monoclinic Sc₃Se₂S₂ (C2/m), (001) face, film 19.1 angstroms in thickness by r²SCAN → vacuum work function 4.27 eV
LaYAgCu, thin film exposing the (110) face, roughly 8 Å in thickness, outermost Ag sites occupied by Au by HSE12s → vacuum work function 3.04 eV